{"compound": "SiO₂/Si₀.₇₅Ge₀.₂₅(001) strained to Si", "system": "Si dangling bond (backed by two Si and one Ge, a model of the Pb1 centre) near the interface, 1.0 Å into the Si0.75Ge0.25 from interface 1, total charge 0, reaction: Si-H + HCl → Si-Cl + H2", "method": "HISS", "remark": "one path at one site in one model; not checked against measurements", "initial-state energy relative to the isolated neutral passivated site and gas-phase HCl [eV]": 0.75, "ETS − [E(neutral passivated site) + E(HCl, gas)] [eV]": 2.08, "ΔE of the final state (reference: passivated site alone at q = 0 and free HCl) [eV]": 1.04, "E(separated products) − E(separated reactants) [eV]": 0.26}